Calculated properties

compound & space group & system & method & strain along the (112̄0) plane normal [%] \\
\hline
NaCl & R3m, no. 160 & -3% biaxial strain in the (11-20) plane & r2SCAN & 4.500 \\
Hf₃Zr₃PtSb₂ & P6̄2m, no. 189 & -1% biaxial strain in the (11-20) plane & r2SCAN & 0.805 \\
KClF₆ & R3̄m, no. 166 & +1.6% biaxial strain in the (11-20) plane & HSE06 & -0.983 \\
hexagonal La2O3 & P-3m1 & +2% biaxial strain in the (11-20) plane & PBEsol & -1.935 \\
Ga₄AlInN₆ & R3, no. 146 & +1% biaxial strain in the (11-20) plane & HSE06 & -0.703 \\
In₅AlP₄As₂ & P3m1, no. 156 & +3% biaxial strain in the (11-20) plane & HSE06 & -1.771 \\
wurtzite ZnTe & P6₃mc, no. 186 & -1.5% biaxial strain in the (11-20) plane & HSE06 & 1.175 \\
MgCdZn₂O₄ & R3m, no. 160 & +3% biaxial strain in the (11-20) plane & r2SCAN & -2.729 \\
SrNiO₃ & P6₃mc, no. 186 & -2.25% biaxial strain in the (11-20) plane & HSE06 & 0.946 \\
GaBP₂ & P3m1, no. 156 & +0.8% biaxial strain in the (11-20) plane & r2SCAN & -0.308 \\
epsilon-Co₃N & - & -1.5% biaxial strain in the (11-20) plane & PBEsol & 1.552 \\
TiVWCo₉ & R3m, no. 160 & -2.4% biaxial strain in the (11-20) plane & r2SCAN & 1.909 \\
NiAgPd₂In₂ & P3m1, no. 156 & -1% biaxial strain in the (11-20) plane & r2SCAN & 0.934 \\
Zr3Pt2NiGe3 & P3m1 & -1% biaxial strain in the (11-20) plane & HSE06 & 0.800 \\
TiSn₃S₈ & R3̄m, no. 166 & +2% biaxial strain in the (11-20) plane & r2SCAN & -1.010 \\
FeCo₉Pt₂ & P3m1, no. 156 & +1% biaxial strain in the (11-20) plane & PBEsol & -0.742 \\
NiCr₂SnO₆ & R3, no. 146 & +0.75% biaxial strain in the (11-20) plane & r2SCAN & -0.638 \\
Al₂TeO₆ & P3̄1m, no. 162 & -3% biaxial strain in the (11-20) plane & HSE06 & 2.013 \\
Pb₅CdSe₃Te₃ & P3m1, no. 156 & -4.5% biaxial strain in the (11-20) plane & HSE06 & 4.967 \\
Ag₄Sn₃Se₈ & R3̄m, no. 166 & -1.6% biaxial strain in the (11-20) plane & r2SCAN & 1.719 \\
corundum-type V₂O₃ & R3̄c, no. 167 & -1% biaxial strain in the (11-20) plane & r2SCAN & 1.490 \\
VWZn & P3m1, no. 156 & -2% biaxial strain in the (11-20) plane & r2SCAN & 1.517 \\
Ti₅Al₂C₃ & R3̄m, no. 166 & -2% biaxial strain in the (11-20) plane & r2SCAN & 0.887 \\
Mg5ZnSe3Te3 & P3m1 & +1.5% biaxial strain in the (11-20) plane & HSE06 & -1.315 \\